DFT results

When N-site F neighboring a Ga vacancy defect in wurtzite gallium(III) nitride (charge +1, spin 1, about Cs symmetry, nucleus: Ga with 4 N at 1.93 to 1.94 Å, 1.93 Å from the atom with the most spin, mean of 2 alike) is calculated with HSE06 hybrid DFT (remark: the ground state is unsure; the isotropic part lacks core polarization), the smallest-magnitude principal value of the ⁶⁹Ga hyperfine tensor is -44.7 MHz, the ⁶⁹Ga principal hyperfine coupling constant (second largest in magnitude) is -50.1 MHz and the gallium-69 hyperfine parameter along the principal axis of strongest coupling is -51.6 MHz.
When Ga-site Na in beta-gallia (charge -1, spin 1/2, on the Ga site with 6 O at a mean 2.00 Å, about C1 symmetry, nucleus: Ga with 4 O at 1.83 to 1.85 Å, 3.16 Å from the atom with the most spin) is calculated with HSE06 hybrid DFT (remark: the isotropic part lacks core polarization), the smallest-magnitude principal value of the ⁶⁹Ga hyperfine tensor is -5.93 MHz, the ⁶⁹Ga principal hyperfine coupling constant (second largest in magnitude) is -6.86 MHz and the gallium-69 hyperfine parameter along the principal axis of strongest coupling is -7.34 MHz.
We ran HSE06 hybrid DFT on In-site Sn neighboring a Ga vacancy defect in monoclinic indium gallium zinc oxide (P2/m) (Ga and Zn ordered in rows, charge -1, spin 1/2, on the In site with 6 O at a mean 2.19 Å, about C1 symmetry, nucleus: Ga with 5 O at 1.81 to 2.14 Å, 2.14 Å from the atom with the most spin) (remark: the isotropic part lacks core polarization) and found that its smallest-magnitude principal value of the ⁶⁹Ga hyperfine tensor is -52.2 MHz, its ⁶⁹Ga principal hyperfine coupling constant (second largest in magnitude) is -52.7 MHz and its gallium-69 hyperfine parameter along the principal axis of strongest coupling is -54.8 MHz.